At the derived from AMSET without the carriers' screening of phonons (r2SCAN's bands fitted to HSE06's, with spin-orbit coupling), and from the phonons' Boltzmann equation (r2SCAN) level, Mg2HgCdS4 (I-42m) shows a p-type zT_max at 600 K with κ_lat extrapolated from 300 K of 0.243. According to r2SCANh, Fe₄Mg₃O₂₄V₆ (P-1, triclinic) has a net spin moment of 0.00 μ_B/atom. According to r2SCAN's bands fitted to HSE06's (with spin-orbit coupling), AlCu₂InS₃Se (P1, triclinic) has an E_CBM − E_VBM of the bands used (HSE06+SOC) of 1.88 eV. According to Boltzmann equation in the hybrid HSE06, Ag₃O₈V₂ (P-1, triclinic) has a κC/(κP + κC) at 300 K (phonon BTE, HSE06) of 6.26 % and a mean relative phonon linewidth at 300 K (HSE06) of 2.5 %. According to HSE06 hybrid DFT, P₆Sn₂Sr₅ (Pbam, orthorhombic) has a computed minimum direct energy gap of 1.05 eV. According to AMSET without the carriers' screening of phonons (r2SCAN's bands fitted to HSE06's, with spin-orbit coupling), PtSeSn (P2₁3, cubic) has a Seebeck coefficient calculated with AMSET at 600 K and a hole concentration of 10¹⁹ cm⁻³ of 410 uV/K, an inverse hole lifetime due to polar phonons in the impurity-free crystal at 600 K of 31.9 per ps, a Fröhlich scattering fraction for holes in the impurity-free crystal at 600 K of 87 % and an AMSET-predicted p-type electrical conductivity at a carrier density of 10¹⁹ cm⁻³ and T = 600 K of 193 S/cm. At the r2SCAN, quasi-harmonic to first order level, AlO₃Y (Pnma, orthorhombic) shows a direction-averaged linear expansion coefficient αL(300 K) computed with the r2SCAN functional of 6.9 ×10⁻⁶ K⁻¹, a r²SCAN mean coefficient of linear thermal expansion (CLTE) between 300 and 1000 K of 8.7 ×10⁻⁶ K⁻¹, a r2SCAN Grüneisen parameter γ at 300 K of 1.44 and an isochoric temperature derivative of pressure at 300 K from r2SCAN of 4.23 MPa/K. Experiment gives it a linear thermal expansion coefficient of 8.2 10⁻⁶/K. According to Boltzmann equation in r2SCAN, CuAu-ordered CuInS2 (P-4m2) has a r2SCAN BTE coherent share of κ_lat at 300 K of 0.68 %, a lattice thermal conductivity anisotropy ratio κ_max/κ_min at 300 K (BTE, r2SCAN) of 1.17, a lattice thermal conductivity along the least conductive direction at 300 K (BTE, r2SCAN) of 8.53 W/(m·K), a r2SCAN BTE mode-averaged phonon linewidth normalized by frequency at 300 K of 1.80 % and an average κL (r2SCAN, 300 K) of 9.5 W/(m·K). Measurements on CuInS2 (chalcopyrite, I-42d) find a thermal conductivity of 0.037 W/(cm K). According to Boltzmann equation in PET-MAD, on a structure that the potential relaxed and DFT didn't, F₅InMg (C2/c, monoclinic) (temperature: 300) has a wave-like tunneling fraction of κL at 300 K from the Boltzmann transport equation with a machine learning potential of 19.39 %, a relative contribution of four-phonon processes to the scattering of heat-carrying modes at 300 K, from the Boltzmann transport equation with a machine-learned potential of 17.3 %, a phonon mean free path at 50% cumulative lattice thermal conductivity at 300 K (BTE, machine-learning potential) of 7.6 nm, a κph(300 K) along a from Boltzmann transport with a machine-learned force field of 4.03 W/(m·K), a κ_lat along the b axis at 300 K from the phonon Boltzmann equation with a machine-learned potential of 2.16 W/(m·K) and a c-axis phonon thermal conductivity κph at T = 300 K (Boltzmann transport equation, MLFF) of 2.52 W/(m·K). At the phonons at Γ and the response to a field (r2SCAN) level, CaPb2O3 (Pnma) shows an AMSET input static dielectric constant ε0 of 13.0 and an effective polar optical phonon energy of 45 meV. At the the Boltzmann equation for a metal (r2SCAN, scaled by Ziman's formula, with PBEsol's spin-orbit correction) level, NTa₂Zr (P4/nmm, tetragonal) shows a phonon contribution to the resistivity at 77 K from Ziman's formula with the r2SCAN functional and any spin-orbit coupling (SOC) correction of 6.03 uOhm cm. According to HSE06 hybrid DFT, Ba₃C₃CoN₃ (P6₃/m, hexagonal) has a computed electronic band gap of 1.18 eV. At the r2SCAN meta-GGA level, GaPu₂ (P6₃/mmc, hexagonal) shows a 1/α at 30.4 nm (TDDFT) of 16.8 nm, a 1/α at 58.4 nm (TDDFT) of 12.9 nm, a 30.4 nm reflectivity calculated with time-dependent DFT of 1.11 % and a 58.4 nm reflectivity calculated with time-dependent DFT of 3.1 %. According to GGA-PBEsol, Sc₄Zn (C2/m, monoclinic) has a V/N of 21.6 Å^3/atom. According to HSE06 hybrid DFT, Mg₃O₆W (P2₁/c, monoclinic) has a V/N of 10.2 Å^3/atom. At the GGA-PBEsol level, SnV₈ (R-3, rhombohedral) shows a formation enthalpy of -0.03 eV atom⁻¹.